Computed values

MgCu2SiS4 (Pmn21), Pt substituting for Mg, 1 in 4 by r2SCAN => lattice constant a 7.547 Å, lattice constant b 6.299 Å, lattice constant c 6.190 Å, mean distance from the doped site to its 4 nearest neighbours 2.387 Å, change in volume per atom -0.933 %
C14 HfFe2 (P63/mmc), Nb substituting for Hf, 1 in 12 by PBEsol => lattice constant a 4.849 Å, lattice constant c 7.914 Å, mean distance from the doped site to its 16 nearest neighbours 2.859 Å, change in volume per atom -0.604 %
ordered Si$_{0.5}$Sn$_{0.5}$ (P3m1, trigonal), Pb-on-Sn substitution (site 1 of 4), substituted fraction x = 1/16 by r2SCAN => lattice constant a 4.256 Å, lattice constant c 13.92 Å, mean distance from the doped site to its 4 nearest neighbours 2.653 Å, change in volume per atom 0.536 %
Nb$_{5}$BGe$_{3}$ (P6$_{3}$/mcm, hexagonal) by r2SCAN => lattice constant a 7.739 Å, lattice constant c 5.333 Å
RaCd$_{2}$P$_{2}$ (P$\bar{3}$m1, trigonal), Te-on-P substitution, substituted fraction x = 1/12 by r2SCAN => lattice constant a 4.521 Å, lattice constant c 7.822 Å, mean distance from the doped site to its 4 nearest neighbours 3.019 Å, change in volume per atom 3.325 %
neptunium disilicide (C2/c, monoclinic), Nb-on-Np substitution, substituted fraction x = 1/8 by PBEsol => lattice constant a 5.423 Å, lattice constant b 5.418 Å, lattice constant c 7.524 Å, mean distance from the doped site to its 12 nearest neighbours 2.933 Å, change in volume per atom -2.172 %
YPt$_{2}$Al$_{3}$ (P$\bar{3}$m1, trigonal) by r2SCAN => lattice constant a 5.377 Å, lattice constant c 4.178 Å
PdCu$_{6}$Zn (P$\bar{6}$m2, hexagonal), Cd-on-Pd substitution, substituted fraction x = 1/6 by r2SCAN => lattice constant a 5.177 Å, lattice constant c 4.229 Å, mean distance from the doped site to its 12 nearest neighbours 2.633 Å, change in volume per atom 0.758 %
BaRh2Sb (R-3m), Pb substituting for Sb, 1 in 8 by r2SCAN => lattice constant a 4.533 Å, lattice constant c 16.79 Å, mean distance from the doped site to its 6 nearest neighbours 2.696 Å, change in volume per atom 0.661 %
Pt$_{2}$Ge (P31m, trigonal), Ti-on-Ge substitution (site 1 of 2), substituted fraction x = 1/9 by PBEsol => lattice constant a 6.849 Å, lattice constant c 3.384 Å, mean distance from the doped site to its 9 nearest neighbours 2.591 Å, change in volume per atom 0.408 %
H$_{4}$NBr phase III by HSE06+D3 => lattice constant a 5.720 Å, lattice constant c 4.108 Å, density 2.420 g/cm³, mean distance to the nearest neighbour 1.254 Å, mean spacing of the layers 4.108 Å; vs lab value: a = 4.034 Å (tetragonal CsCl type, below -38 C); H4NBr (solid, Pm-3m): density = 2.4314 g/cm³ (single crystal, 300 K)
InGa$_{3}$Al$_{2}$N$_{6}$ (Pmm2, orthorhombic), O-on-N substitution (site 4 of 4), O doping level: 16.7% by r2SCAN => lattice constant a 3.222 Å, lattice constant b 9.648 Å, lattice constant c 4.633 Å, mean distance from the doped site to its 4 nearest neighbours 2.048 Å, change in volume per atom 2.941 %
TlCu$_{2}$InCl$_{6}$ (R$\bar{3}$, rhombohedral), Ge-on-In substitution, substituted fraction x = 1/4 by r2SCAN => lattice constant a 6.671 Å, lattice constant c 21.57 Å, mean distance from the doped site to its 6 nearest neighbours 2.580 Å, change in volume per atom -0.019 %
Cr3W4CN6 (P3m1), V substituting for W (site 3 of 4), 25% V by PBEsol => lattice constant a 2.777 Å, lattice constant c 18.86 Å, mean distance from the doped site to its 6 nearest neighbours 2.092 Å, change in volume per atom -2.511 %
WPdNi6 (P4/mmm) by r2SCAN => lattice constant a 3.598 Å, lattice constant c 7.178 Å
Mn$_{4}$N$_{3}$ (I4/mmm, tetragonal), Cu-on-Mn substitution (5-fold site), substituted fraction x = 1/20 by r2SCAN => lattice constant a 4.167 Å, lattice constant c 8.131 Å, mean distance from the doped site to its 5 nearest neighbours 2.240 Å, change in volume per atom -0.123 %
MgHgSe2 (Pmn21), Cl substituting for Se (next to 1 Hg and 3 Mg), 1 in 16 by r2SCAN => lattice constant a 4.324 Å, lattice constant b 8.581 Å, lattice constant c 6.094 Å, mean distance from the doped site to its 4 nearest neighbours 2.838 Å, change in volume per atom 1.552 %
SiBiTe3, sheet by r2SCAN => lattice constant a 7.335 Å, height between the outermost atoms 3.975 Å
MgIrGe (P4/nmm, tetragonal) by r2SCAN => lattice constant a 4.102 Å, lattice constant c 6.111 Å
Li$_{2}$ZnSiS$_{4}$ (I$\bar{4}$, tetragonal) by HSE06 => lattice constant a 5.551 Å, lattice constant c 10.10 Å, density 2.514 g/cm³, mean distance to the nearest neighbour 2.236 Å, shortest distance between two atoms 2.132 Å
tetragonal silver gallium sulfide, vanadium-on-Ag substitution, substituted fraction x = 1/8 by r2SCAN => lattice constant a 5.766 Å, lattice constant c 10.30 Å, mean distance from the doped site to its 4 nearest neighbours 2.452 Å, change in volume per atom -0.391 %
ScAgGa (P6$_{3}$/mmc, hexagonal), Ta-on-Sc substitution, substituted fraction x = 1/12 by r2SCAN => lattice constant a 4.462 Å, lattice constant c 6.342 Å, mean distance from the doped site to its 14 nearest neighbours 2.990 Å, change in volume per atom -1.082 %
awaruite (Ni$_{3}$Fe), Be-on-Fe substitution, substituted fraction x = 1/8 by PBEsol => lattice constant a 3.475 Å, mean distance from the doped site to its 12 nearest neighbours 2.438 Å, change in volume per atom -1.129 %
LaAu$_{10}$Ag$_{2}$ (P$\bar{1}$, triclinic), Mg-on-Ag substitution, substituted fraction x = 1/4 by r2SCAN => lattice constant a 5.565 Å, lattice constant b 7.224 Å, lattice constant c 7.278 Å, mean distance from the doped site to its 10 nearest neighbours 2.768 Å, change in volume per atom -0.127 %